Simulation summary

| Formula | Space group | System | Theory | Result |
|---|---|---|---|---|
| CaY2Pd | #123 | - | PBEsol | D(E) averaged from about 0.2 eV below to about 0.2 eV above EF 1.155 states/eV per atom; modulus of rigidity (Hill average) 19.45 GPa; isotropic Young's modulus in the Voigt–Reuss–Hill (VRH) scheme 50.92 GPa; c11 84.26 GPa; c12 28.28 GPa; c13 30.28 GPa |
| (100) La5CoAu2 surface | #55 | 4.5 Å thick | HSE06 | D(E) averaged from about 0.2 eV below to about 0.2 eV above EF 0.958 states/eV per atom |
| LaZn2GaAl | - | film, in (100) orientation,, thickness ≈ 10 Å, indexed as {100} in the underlying tetragonal cell, Pb substituted for the outermost Al | PBEsol | D(E) averaged from about 0.2 eV below to about 0.2 eV above EF 0.504 states/eV per atom |
| (110) Mn4Fe2PtNi3 surface | #99 | 4.0 Å thick | HSE06 | D(E) averaged from about 0.2 eV below to about 0.2 eV above EF 0.282 states/eV per atom; spin polarisation near the Fermi level 10.71 %; maximum local spin moment 4.253 μB |
| (110) ScZr4Ru5 surface | #123 | 9.1 Å thick | r2SCAN | D(E) averaged from about 0.2 eV below to about 0.2 eV above EF 0.833 states/eV per atom |
| ScZrCu4Ga2 | P-6m2 | - | BEEF-vdW | D(E) averaged from about 0.2 eV below to about 0.2 eV above EF 0.438 states/eV per atom |
| Hf3ZrPd2 | P4mm | (110) surface, 4.6 Å film | r2SCAN | D(E) averaged from about 0.2 eV below to about 0.2 eV above EF 1.037 states/eV per atom |
| (001) Nb5Ru6Pt surface | #71 | 12.7 Å thick | HISS | D(E) averaged from about 0.2 eV below to about 0.2 eV above EF 0.496 states/eV per atom |
| Sc2Hf3N4 | #164 | - | rev-vdW-DF2 | D(E) averaged from about 0.2 eV below to about 0.2 eV above EF 0.330 states/eV per atom |
| (11-20) ZrAgAl surface | #187 | 6.7 Å thick | LDA | D(E) averaged from about 0.2 eV below to about 0.2 eV above EF 0.949 states/eV per atom |
| ZrPtZn2 | F-43m | - | r2SCAN+SOC | D(E) averaged from about 0.2 eV below to about 0.2 eV above EF 0.389 states/eV per atom; mean Fermi speed 3.410 10⁵ m/s |
| MnNi2 | I41/amd | (101) surface, 10.4 Å film | PBEsol | D(E) averaged from about 0.2 eV below to about 0.2 eV above EF 1.069 states/eV per atom; maximum local spin moment 3.828 μB |